Calculated properties

PBEsol run on PbSrHfTiO6 (Pmm2), F substituting for O (next to 2 Hf), 4.17% F (remark: doubtful) finished: average nearest-neighbor distance at the 2-coordinate dopant site = 2.163 Å
PBEsol run on cesium lithium indium chloride (Cs₂LiInCl₆) (Fm-3m), O_Cl, doped with 16.7% oxygen finished: average nearest-neighbor distance at the 2-coordinate dopant site = 2.002 Å, relative change in volume per atom = -5.405 %